[PBEsol] (110) NiAg surface in Pm-3m, #221, 12.7 Å thick film: ⟨dNN⟩ = 2.567 Å, geometric slab thickness excluding atomic radii = 11.26 Å, minimum atomic pair distance r_min = 2.550 Å
[PBE] Ni3Al4 in C2/m, (001) surface, 9.1 Å film: ⟨dNN⟩ = 2.398 Å, geometric slab thickness excluding atomic radii = 7.479 Å, minimum atomic pair distance r_min = 2.359 Å
[LDA] Ta2Nb4C3 in C2/m, (110) surface, 8.9 Å film: ⟨dNN⟩ = 2.107 Å, geometric slab thickness excluding atomic radii = 7.822 Å, minimum atomic pair distance r_min = 2.038 Å
[r2SCAN+rVV10] AlGa2N3 in Fmm2, #42, two-dimensional crystal, 2 monolayers: ⟨dNN⟩ = 1.836 Å, distance between the outermost atomic planes = 3.313 Å, average layer-to-layer distance = 2.761 Å
[PBE] NiCo2SiGe in P-6m2, (11-20) surface, 3.8 Å film: ⟨dNN⟩ = 2.297 Å, geometric slab thickness excluding atomic radii = 2.572 Å, minimum atomic pair distance r_min = 2.273 Å
[PBE] hcp Ni in P63/mmc, (10-10) surface, 8.6 Å film: ⟨dNN⟩ = 2.435 Å, geometric slab thickness excluding atomic radii = 6.926 Å, minimum atomic pair distance r_min = 2.411 Å
[PBE] (111) L12 LaPb3 surface, 5.7 Å thick film: ⟨dNN⟩ = 3.420 Å, geometric slab thickness excluding atomic radii = 2.856 Å, minimum atomic pair distance r_min = 3.394 Å
[PBE+D3(BJ)] ZrTaS4 in P2/m, sheet, 1 layer: ⟨dNN⟩ = 2.488 Å, distance between the outermost atomic planes = 3.048 Å, cell length a = 3.469 Å, length of lattice vector b = 6.045 Å
[LDA] (010) HfTiN2 surface in C2/m, #12, 7.7 Å thick film: ⟨dNN⟩ = 2.047 Å, geometric slab thickness excluding atomic radii = 6.147 Å, minimum atomic pair distance r_min = 1.952 Å
[PBE+D3(BJ)] BiSbSe2I2 in P2_1/m, #11, two-dimensional crystal, 1L: ⟨dNN⟩ = 2.911 Å, distance between the outermost atomic planes = 7.265 Å, cell length a = 4.171 Å, length of lattice vector b = 12.12 Å
[LDA] (110) rock-salt hafnium carbide surface in Fm-3m, #225, 6.5 Å thick film: ⟨dNN⟩ = 2.146 Å, geometric slab thickness excluding atomic radii = 4.624 Å, minimum atomic pair distance r_min = 2.137 Å
[PBE+D3(BJ)] MoVS3Te in Pm, sheet, 2 layers: ⟨dNN⟩ = 2.409 Å, distance between the outermost atomic planes = 9.729 Å, average layer-to-layer distance = 6.261 Å